Formula; Symmetry; Functional; Remark; Result
tetragonal LiRb₅SOTe; P4mm; PBEsol; without LO-TO splitting; highest Γ-point phonon frequency 761 cm-1
rhombohedral CdB₂GeO₆; R-3; LDA; doubtful: it includes the strain energy of another functional's geometry; E_f -2.3 eV per atom